First-principles data

Crystal & Case & Method & Remark & Result \\
\hline
hydroxylated monoclinic ZrO2(-111), with 4.5 bridging OH per nm² & etch step *Zr + *OH + HCl(g) → *Zr-Cl + H2O(g) (HCl turning OH into H2O), 1.33 nm² cell & RPBE//r2SCAN+rVV10 & not checked against measurements & ΔE (separated reactants → separated products) -0.54 eV; reaction energy ΔE = E(separated products) − E(separated reactants), best site found -0.54 eV; reaction energy before product desorption, relative to the separated reactants -1.18 eV; energy change on desorption of the gaseous product 0.64 eV \\
surface reaction SiN(ads) → N(ads) + Si(ads) on Si-terminated C54-phase TiSi$_{2}$(111) & - & RPBE//rev-vdW-DF2 & not checked against measurements; the surface itself rearranges & reaction energy for separately adsorbed reactants and products -0.10 eV \\
reaction Ru(CH2CHCHCH2)(PhEt)* + O* → Ru(CH2CHCHCH)(PhEt)* + OH* on Ru(10-15) & PhEt: ethylbenzene & r2SCAN+rVV10//rev-vdW-DF2 & this method puts whole depositions too far uphill & reaction energy for separately adsorbed reactants and products -1.46 eV \\
otherwise adsorbate-free Si$_{0.5}$Ge$_{0.5}$(001)-2×1 & reaction H* + H* → H2(g) (recombinative desorption) at the two atoms of one dimer (Si-H and Si-H), periodic surface cell, 2.46 nm² & r2SCAN+rVV10 & not checked against measurements; one random arrangement of the alloy & reaction energy to the separated products 2.03 eV; ΔE(ads. products), pre-desorption reaction energy 1.98 eV; ΔE$_{des}$ of the gaseous product 0.05 eV \\
amorphous MoO3 with 4.1 OH per nm² (a model of molybdenum's native oxide) & reaction O-H* + butanal → O-(butanal·H)*, 1.46 nm² cell & ωB97M-V//r2SCAN+rVV10 & not checked against measurements; one patch of a glass that a learned potential made & E(adsorbed products) − E(separated reactants), with the surface annealed -1.07 eV \\
a-SiO$_{2}$ (F coverage: 4.1 nm⁻²) & reaction MoCl5 → MoCl4* + Cl*, simulation cell cross-section 1.45 nm² & HSE06-D3(BJ)//r2SCAN+rVV10 & not checked against measurements; one patch of a glass that a learned potential made; the slab has a lower form & adsorbed-product state energy with respect to the isolated reactants -1.15 eV \\
hydrogen-terminated silicon (110) surface with one H atom on each topmost Si & reaction Si-H* + SiMe3(NMe2) → Si-SiMe3* + HNMe2 (SiMe3(NMe2) = (dimethylamino)trimethylsilane), simulation cell cross-section 1.25 nm² & rev-vdW-DF2//r2SCAN+rVV10 & not checked against measurements & adsorbed-product state energy with respect to the isolated reactants 0.00 eV; reaction energy between isolated reactants and isolated products 0.32 eV; gaseous product desorption energy 0.32 eV \\
the reaction CH3CCHC(CH2)O* + O* → CH3CCHC(CH)O* + OH* on Mo(321) & - & RPBE//rev-vdW-DF2 & not checked against measurements & reaction energy for separately adsorbed reactants and products 0.57 eV \\
CH$_{3}$O* dissociation into CH$_{3}$* + O* on ScSi(010) (Sc/Si termination, c < a < b setting) & - & rev-vdW-DF2 & not checked against measurements; the program warned about an electronic state & reaction energy for separately adsorbed reactants and products -0.75 eV \\
dissociation of adsorbed CH$_{3}$C(N)CHO into adsorbed CH$_{3}$C(N)CO and H on Cu(111) & - & rev-vdW-DF2 & not checked against measurements & reaction energy for separately adsorbed reactants and products 0.67 eV \\
Cu2O(100) with 5.6 bridging OH per nm² (a model of copper's native oxide) & reaction [C2H5O]* + Hf(NMe2)4 → NMe2* + [C2H5O]Hf(NMe2)3 (Hf(NMe2)4 = tetrakis(dimethylamido)hafnium) at a full inhibitor layer of ethanol (bound by EtOH + OH* → C2H5O* + H2O; 5.6 per nm²), 1.43 nm² cell & r2SCAN+rVV10 & not checked against measurements & reaction energy between isolated reactants and isolated products 0.40 eV \\
a-HfO$_{2}$ with an OH site density of 6.7 sites/nm² & reaction O-H* + Ru(EtCp)2 → O-Ru(EtCp)* + EtCpH (Ru(EtCp)2 = bis(ethylcyclopentadienyl)ruthenium), simulation cell cross-section 1.19 nm² & optB88-vdW//r2SCAN+rVV10 & not checked against measurements; one patch of a glass that a learned potential made & adsorbed-product state energy with respect to the isolated reactants -0.37 eV; reaction energy between isolated reactants and isolated products 1.08 eV; net reaction energy with reactants and products at infinite separation and the surface annealed 1.01 eV; gaseous product desorption energy 1.45 eV \\
amorphous Si2N2O with 1.7 NH2, 3.4 OH and 3.4 NH per nm² & reaction N-H* + Ge2H6 → N-GeH2(GeH3)* + H2, 1.18 nm² cell & r2SCAN+rVV10 & not checked against measurements; its edge-sharing tetrahedra may be unusually reactive; one patch of a glass that a learned potential made; the slab has a lower form & adsorbed-product state energy with respect to the isolated reactants -0.02 eV; reaction energy between isolated reactants and isolated products -0.03 eV \\
reaction H2* → 2 H* on Ni/Si-terminated NiSi(111) precovered with 5.2 H per nm² & cell cross-section 1.16 nm^2 & RPBE//rev-vdW-DF2 & not checked against measurements; the layer rearranges into a higher form than its reference, and a lower one may exist; the search may have missed a lower arrangement of the layer & reaction energy for separately adsorbed reactants and products 0.08 eV \\
a-Al$_{2}$O$_{3}$ with an OH site density of 7.2 sites/nm² & reaction O-[C4H12NSi]* + MoO2Br2 → O-MoOBr2(O[C4H12NSi])* at a full inhibitor layer of bis(dimethylamino)dimethylsilane (bound by SiMe2(NMe2)2 + H* → SiC4H12N* + C2H7N; 1.8 per nm²), simulation cell cross-section 1.11 nm² & optB88-vdW//r2SCAN+rVV10 & not checked against measurements; one patch of a glass that a learned potential made; the slab has a lower form & adsorbed-product state energy with respect to the isolated reactants -0.84 eV \\
decomposition of adsorbed CH$_{2}$NH$_{2}$ to adsorbed CH$_{2}$NH and adsorbed H on the nitrogen-terminated (10$\bar{1}$1) face of ε-TaN & - & r2SCAN+rVV10//rev-vdW-DF2 & not checked against measurements & reaction energy for separately adsorbed reactants and products -1.38 eV \\